{"compound": "diamond cubic Si", "space_group": "Fd-3m", "system": "Y on Si's site, net spin 1 μB at charge 0 and 0 μB at charge -1", "method": "r2SCAN", "remark": "from an extrapolated curve; such barriers missed their lab check, and real ones can be far lower", "classical capture barrier from the configuration-coordinate curves (electron capture at charge 0) [eV]": 0.12, "classical capture barrier from the configuration-coordinate curves (hole capture at charge -1) [eV]": 0.26}
{"compound": "4H-SiC", "space_group": "P63mc", "system": "interstitial Rh, net spin 2 μB at charge +1 and 1 μB at charge 0, in a metastable form at charge +1", "method": "r2SCAN", "remark": "a lower electronic state was found; the carrier changes its orbital on the way; from an extrapolated curve; such barriers missed their lab check, and real ones can be far lower", "classical capture barrier from the configuration-coordinate curves (hole capture at charge 0) [eV]": 0.00}